Computed values

At the the study of doping limits (r²SCAN+rVV10, against HSE06's band edges) level, In₄As₃P [#215] shows a p-type doping limit above the valence-band top of -0.55 eV and a n-type doping limit below the conduction-band bottom of -1.12 eV.

At the the study of doping limits (r²SCAN, against HSE06's band edges) level, TlGa₃Mo₃O₁₁ [#186] shows a p-type doping limit above the valence-band top of 0.83 eV and a n-type doping limit below the conduction-band bottom of -0.22 eV.

According to the study of doping limits (r²SCAN+rVV10, against HSE06's band edges), CdZn₄Se₅ [#82] has a p-type doping limit above the valence-band top of -0.42 eV, a n-type doping limit below the conduction-band bottom of -0.16 eV and a higher doping limit of -0.16 eV.

According to the study of doping limits (r²SCAN, against HSE06's band edges), PbGe2O6 [P-31m] has a p-type doping limit above the valence-band top of 0.98 eV and a n-type doping limit below the conduction-band bottom of -2.16 eV.

At the the study of doping limits (r²SCAN, against HSE06's band edges) level, Rb₃Y₃Se₄S₂ [#63] shows a p-type doping limit above the valence-band top of -0.22 eV and a n-type doping limit below the conduction-band bottom of -0.75 eV.

According to the study of doping limits (r²SCAN, against HSE06's band edges), BaMgPF [P4/nmm] has a p-type doping limit above the valence-band top of 0.47 eV, a n-type doping limit below the conduction-band bottom of -0.30 eV and a higher doping limit of 0.47 eV.

According to the study of doping limits (r²SCAN, against HSE06's band edges), LiAlSi2As4 [Pmn21] has a p-type doping limit above the valence-band top of 0.30 eV, a n-type doping limit below the conduction-band bottom of 0.33 eV and a lower doping limit of 0.30 eV.

According to the study of doping limits (r²SCAN, against HSE06's band edges), NbBO₄ [#141] has a p-type doping limit above the valence-band top of 0.99 eV and a n-type doping limit below the conduction-band bottom of -0.73 eV.